Cr5Rh (Cmmm) | r²SCAN | absorptive part of the interband relative permittivity at 3 eV: 19 | absorptive part of the interband relative permittivity at 5 eV: 13
NaCrTiS4 (Cm, no. 8) | r²SCAN | ρ: 2.92 g cm⁻³
Sn2(SO4)F2·H2O (P21/c, no. 14) | r2SCAN+rVV10 shifted to the HSE06 gap | threshold energy for direct absorption of 1 per micrometer: 4.97 eV | calculated absorption edge offset above E_g: 0.15 eV | threshold energy for direct absorption of 10 per micrometer: 5.10 eV | 589 nm absorption coefficient due to k-conserving transitions: 0.00 per μm | η_max of an ideal 0.5 μm thick solar cell (direct transitions only): 0.0 %
LaSi5 (Immm) | r²SCAN | stiffness matrix element C11: 146 GPa | stiffness matrix element C12: 65.0 GPa | stiffness matrix element C13: 35.3 GPa | stiffness matrix element C22: 205 GPa | stiffness matrix element C23: 57.3 GPa | stiffness matrix element C33: 113 GPa
Ag2HgCl4 (I-4, no. 82) | r2SCAN+rVV10 | electron effective mass m*: 0.33 m_0
MoCoPt6 (C2/m, no. 12) | r²SCAN | plasma frequency: 3.66 eV | root-mean-square Fermi velocity: 3.31 ×10⁵ m/s | ρλ: 13.4 ×10⁻¹⁶ Ω m² | lowest plasma frequency ω_p: 3.33 eV | maximum plasma frequency: 4.15 eV | ρλ along the most favorable axis: 11.2 ×10⁻¹⁶ Ω m²
Rb3ErAc2Se6 (C2/m, no. 12) | r2SCAN+rVV10 | hole mass along the a-axis: 0.88 m_0 | b-axis hole effective mass: 0.90 m_0 | hole effective mass perpendicular to the ab plane: 3.5 m_0
RbKHgBr4 (P21/m, no. 11) | r2SCAN+rVV10 | m*_DOS (electrons): 0.54 m_0 | N_c at 300 K: 9.8e+18 per cm³ | energy separation between the two lowest conduction bands: 0.56 eV | effective mass of a hole (m*_h): 1.2 m_0 | hole DOS mass m_dh: 3.9 m_0 | VB effective density of states at 300 K: 1.9e+20 per cm³